{"compound": "isolated Ir adatom at an Zn-alloyed B-type step edge on Ir(111) (Zn in alternate edge sites)", "method": "r²SCAN+rVV10", "remark": "the adatom is metastable, as it's lower once it enters or rearranges the surface; the added element's arrangement is assumed", "closest Ir contact distance at the base of the step [Å]": 2.48, "Bader charge at the foot of the step [e]": -0.15, "Hirshfeld spin moment, absolute value, at the step's foot [μB]": 0.24}
{"compound": "wurtzite AlN(0001) capacitor with short-circuited Pt(001) electrodes", "system": "single-domain film of 8 cation layers, sharp interfaces, fcc Pt electrodes strained to the film lattice, layer 1 at the interface P points away from", "method": "r²SCAN+rVV10", "remark": "not checked against measurements", "local density of states at the Fermi energy in cation plane 7 [per eV per cation]": 0.0041, "local density of states at the Fermi energy in cation plane 8 [per eV per cation]": 0.010}